Within r2SCAN, Ge2Si in P21 is found to have a volume of 20 Å³/atom.

Cd substituting for Ga in SrMgZnGa2 in I-4m2 (1 in 10) was studied in PBEsol, where its substitution energy equals 0.5 eV.

Within HSE03, Ni3Si in I4/mmm is found to have a density of states within about 0.2 eV of the Fermi level of 0.602 states/eV per atom.

The (11-20) facet of SnLiRbCl6 in P312 (film 6.5 angstroms in thickness) was studied in PBEsol+D3(BJ), where its electron affinity equals 4.2 eV.

A (10-10) slab of In3RhCa3Ge2 (~13 Å thick, indexed on the ordered crystal's axes, outermost Ca replaced by Y) was studied in optPBE-vdW, where its work function equals 3.6 eV.

Te substituting for Sb in Ga5AlP4Sb2 in Pmm2 (1 in 8) was studied in r²SCAN+D3(BJ)-ATM, where its substitution energy equals 0.5 eV.

The (100) facet of BiAl2SbO8 in Cmmm (film 9.6 angstroms in thickness) was studied in PBEsol, where its work function equals 6.9 eV.

Within PBEsol, Vac_Ag^{0} in AgPd4Sr in F-43m (calculated in a cell of 24 atoms) is found to have a density of states within about 0.4 eV of the Fermi level of 0.606 states/eV per atom.

Co_Mo^{0} in Co2IrMo in P4/mmm (32-atom simulation cell, with respect to the elemental phases) was studied in r²SCAN+rVV10 (remark: doubtful: it includes the strain energy of another functional's geometry), where its formation energy equals 0.3 eV.

A (100) slab of Bi2CaF8 (thickness ≈ 8 Å, indices referred to the ordered cell) was studied in r2SCAN, where its electron affinity equals 3.6 eV.

Va_Ni^{0} (site 3 of 5) in GaNi14V in P4/mmm (calculated in a cell of 32 atoms) was studied in PBEsol, where its density of states within about 0.4 eV of the Fermi level equals 1.372 states/eV per atom, its spin polarisation near the Fermi level equals -35.91 %, its net spin moment of the cell equals 9.359 μB and its largest spin moment on one atom equals 0.717 μB.

The (110) facet of Ni4Ru in I4/m (film 4.0 angstroms in thickness) was studied in PBEsol, where its surface energy equals 2.9 J/m2.